DFT results

Task: estimate the LDA+U result for a substitutional iron impurity at the tantalum site (Fe_Ta) in double perovskite Sr2AlTaO6 (space group Fm-3m) (1 out of 4).
Answer: net spin magnetic moment per cell 3 Bohr magnetons and maximum spin magnetic moment on a single atom 2.833 Bohr magnetons